DFT results

IrNiMoHg (I4/mmm); r2SCAN; cell volume per atom 15.1 Å^3/atom
NbTa₃Ru₄C₆ (P1); PET-OMat-S (machine-learned potential); cell volume per atom 12.1 Å^3/atom